Within GGA-PBEsol, the (10-11) V3Ru2Ga2 surface (R-3m) (t_film = 10.7 Å) is found to have a work function of 4.63 eV.